DFT results

MgCuP (P63mc, No. 186) was studied in PBEsol, where its elastic stiffness coefficient c13 equals 58.24 GPa, its elastic stiffness coefficient c33 equals 118.5 GPa, its elastic stiffness coefficient c44 equals 51.21 GPa, its Poisson's ratio (Voigt–Reuss–Hill average) equals 0.302, its polycrystalline longitudinal elastic wave velocity vl equals 5.905 km/s and its shear sound speed (polycrystalline) equals 3.146 km/s.

Within PBEsol, ZrZnGa2 (P4/mmm, No. 123) is found to have an elastic stiffness coefficient c13 of 67.17 GPa, an elastic stiffness coefficient c33 of 219.0 GPa, an elastic stiffness coefficient c44 of 70.45 GPa, a direction-averaged ωp of 5.982 eV, a free-carrier plasma energy in the ab plane of 5.899 eV and an ωp ∥ c of 6.146 eV.